r2SCAN predicts that an ordered alloy with S on 1 of 16 Ge sites in Ge [Fd3̄m] (neutral Ge₁₅S supercell, space group F4̄3m, (111)[112̄] shear, all other stress components relaxed) (remark: not checked against measurements; earlier instabilities weren't tested) has a τ_ideal (true shear stress, first peak) of 4.23 GPa, an engineering shear strain at peak shear stress of 28 % and a change in ideal shear strength relative to the pure host of -31.7 %. r2SCAN gives SiO₂ [P4₁2₁2] (α-cristobalite structure, shear system (001)[010], remaining stresses zero) (remark: this method missed its lab check; the functionals may not fail in the same way; the crystal gives way abruptly) a τ_ideal (true shear stress, first peak) of 4.47 GPa.